Computed values

Within r2SCAN+rVV10, BaS3 (P-421m) is found to have a ρ of 3.95 g/cm³, a formation energy with respect to competing phases of -53 meV atom⁻¹ and a cohesive energy of the solid of 4.18 eV atom⁻¹. In experiments on BaS3 (P-421m), the density is 3.94 g/cm³.
Within r2SCAN+D4, Cu2ZrCl6 (P-1) is found to have a ρ of 3.50 g/cm³ and a formation energy with respect to competing phases of 11 meV atom⁻¹.
Within r2SCAN, Rb2OTe (P31m) is found to have a ρ of 4.08 g/cm³, a formation energy with respect to competing phases of -11 meV atom⁻¹ and a cohesive energy of the solid of 3.08 eV atom⁻¹.
Within PBE, Sc4SnN3 (P3m1) is found to have a ρ of 4.96 g/cm³, a formation energy with respect to competing phases of -4 meV atom⁻¹, a cohesive energy of the solid of 6.02 eV atom⁻¹ and an electronic density of states at the Fermi level N(E_F) of 0.22 per eV per atom.
bismuth selenide bromide (Pnma) was studied in r2SCAN+rVV10, where its ρ equals 6.84 g/cm³, its formation energy with respect to competing phases equals -23 meV atom⁻¹ and its cohesive energy of the solid equals 2.88 eV atom⁻¹. Measurements on BiSeBr (Pnma) find a density of 6.94 g/cm³ (298 K, X-ray).
Na4Bi2Te (I4/mmm) was studied in optB86b-vdW, where its ρ equals 5.08 g/cm³, its formation energy with respect to competing phases equals 44 meV atom⁻¹ and its electronic density of states at the Fermi level N(E_F) equals 0.30 per eV per atom.
Within r2SCAN+D4, TeSe (P3221) is found to have a ρ of 5.54 g/cm³ and a formation energy with respect to competing phases of -1 meV atom⁻¹.
Ca2BiVO6 (Cmc21) was studied in r2SCAN, where its ρ equals 4.93 g/cm³ and its cohesive energy of the solid equals 5.52 eV atom⁻¹.
BaCuZn2 (R-3m) was studied in r2SCAN, where its ρ equals 5.88 g/cm³, its cohesive energy of the solid equals 2.40 eV atom⁻¹ and its electronic density of states at the Fermi level N(E_F) equals 0.629 per eV per atom.
scandium orthoaluminate (R3m) was studied in r2SCAN, where its ρ equals 3.84 g/cm³, its formation energy with respect to competing phases equals 49 meV atom⁻¹ and its cohesive energy of the solid equals 6.76 eV atom⁻¹. When ScAlO3 (perovskite, Pnma) is measured, the density is 4.28 g/cm³.
LiGe2As3 (Cc) was studied in r2SCAN+D4, where its ρ equals 4.62 g/cm³.
TlAgZnTe2 (I-4m2) was studied in r2SCAN+rVV10, where its ρ equals 7.58 g/cm³, its formation energy with respect to competing phases equals 84 meV atom⁻¹ and its cohesive energy of the solid equals 2.72 eV atom⁻¹.